compound  symmetry  theory  average volume per atom [Å^3/atom]
O12 Pu1 Ta4  I4/mmm, No. 139  r²SCAN  13.7
In3 Sc4 Si1  Pmm2, No. 25  r²SCAN  22.7
Ba1 Cu1 Ge2 Mg1  I-4m2, No. 119  r²SCAN  22.2
O9 Rh1 Sr3 Ti2  P4/mmm, No. 123  r²SCAN  12.0
Cu1 Mg1 Si2 Sr1  I-4m2, No. 119  r²SCAN  19.6
B2 Mo2 V1  P4/mbm, No. 127  r²SCAN  10.8
Al7 Cu5 La1  Imm2, No. 44  r²SCAN  15.2
F6 Li3 Pd1  R-3, No. 148  r²SCAN  11.1